compound; theory; activation barrier from reactants adsorbed at infinite separation [eV]
step in which adsorbed CH3C(C)C(CH2)CH3 and adsorbed O react to give adsorbed CH3C(CH2)C(C)CH2 and adsorbed OH on Ru(10-15); RPBE//rev-vdW-DF2; 1.28